Computed values

Within r2SCAN with semicore states, an O atom (bonded to 2 In and 1 Zn at 1.93 to 2.08 Å) in amorphous indium gallium zinc oxide with an atomic ratio of In:Ga:Zn = 4:1:1 (quenched sample no. 1, free of defects) (remark: such values missed their lab check; a learned potential made the glass) is found to have an oxygen-17 quadrupolar coupling C_Q of 5.04 MHz.
interstitial hydrogen near the interfaces of Si3N4 with the two polar faces of Al0.25Ga0.75N (1.4 Å into the amorphous Si3N4 from interface 1, the metal face, (0001), of Al0.25Ga0.75N against Si3N4, bonded to 1 N at charge +1, bonded to 1 Si at charge -1) was studied in TASK (remark: one site in one model; a metastable level in HSE06; the defect moves or rebonds away from this site; the H stays a proton, with its electrons on the stack's own atoms; the same calculation in HSE06 missed its lab check), where its defect transition level (0/-1) above EV of Al0.25Ga0.75N equals 1.35 eV.
Within r2SCAN+rVV10//rev-vdW-DF2, the reaction Ir(Me-amd)(CO)* → Ir(CO)* + Me-amd* on Si-terminated IrSi(011) (axes b < a < c) (Me-amd: N,N'-dimethylacetamidinate) (remark: this method puts whole depositions too far uphill) is found to have a reaction energy E_rxn, non-interacting separate adsorbates of -0.09 eV.
the first transition state (TS1) along the pathway by which H3PO4 breaks the Ga–As bond of Ga(OH)2(H2O)-AsH2 (a cluster representing GaAs) in water (1 further explicit water, etchant at 1 mol/L, a path on which the metal first binds the new group; at this point: Ga-O forms) was studied in ωB97M-V/SMD//B3LYP-D4, where its WBI of the Ga–As bond to the leaving group equals 1.02, its partial charge on the central Ga from IAO population analysis equals 1.07 e, its IAO partial charge of the leaving arsenic atom equals -0.05 e and its Wiberg bond index of the forming Ga–O bond equals 0.10.
The etch step *NbCl3 + *Cl → NbCl4(g) (the Nb is an adatom, and takes Cl from the terrace) on Nb(110) with its terrace covered by 4.9 Cl per nm² (1.23 nm² supercell) was studied in RPBE//r2SCAN+rVV10 (remark: not checked against measurements), where its energy change of the surface reaction up to the adsorbed products, without desorption equals 0.43 eV and its reaction energy to the most stable adsorbed product state found equals -0.05 eV.
An O atom (bonded to 2 In and 1 Zn; 3.10 Å from the defect) at an O vacancy holding two H (charge 0; as two H on metals; the missing O was bonded to 3 In and 1 Ga; nearest metals Ga at 1.9 Å, In at 2.3 Å, In at 2.4 Å, In at 2.8 Å and In at 3.6 Å) in amorphous InGaZnO4 with a low mass density of 5.53 g cm⁻³ was studied in HSE06 on r2SCAN geometries (remark: such values missed their lab check; a learned potential made the glass; includes a lasting rearrangement of the glass), where its oxygen-17 quadrupolar coupling C_Q equals 4.38 MHz.
TaI2 adsorbed on the Si-terminated TaSi2(10-12) surface was studied in rev-vdW-DF2 (remark: the surface itself rearranges), where its closest Ta(ads)–Si(surf) contact equals 2.49 angstrom, its shortest Ta-Ta bond length at the adsorbate/surface interface equals 2.84 angstrom, its closest I(ads)–Ta(surf) contact equals 2.97 angstrom and its longest Ta-I bond length in the adsorbate equals 2.85 angstrom.
wurtzite AlN doped with Sc (25% of all cation sites), with the dopants filling adjacent c-planes in sequence (σ = 0, Al36Sc12N48 supercell) was studied in LDA, where its longitudinal sound velocity v33^D equals 9.71 km s⁻¹.